Computed values

Calculations on La4PtO8 (space group Cmmm) (pressure: 3 GPa) with DFT (r2SCAN) yield an average electron effective mass of 0.58 mₑ.